We ran rev-vdW-DF2 on Ru(CH3C(CH2)CC(CH2)CH3)(EtCp) adsorbed on Ru(10-11) (remark: some starts fell apart, so it may be short-lived) and found that its minimum Ru(ads)-Ru(surf) bond distance is 2.61 angstrom, its d_min(C–Ru), adsorbate C to surface Ru is 2.07 angstrom, its d_min(H–Ru), adsorbate H to surface Ru is 1.77 angstrom, its longest intra-adsorbate C-H bond length is 1.27 angstrom, its longest C-C bond length in the adsorbate is 1.52 angstrom and its longest intra-adsorbate Ru-C bond length is 2.35 angstrom.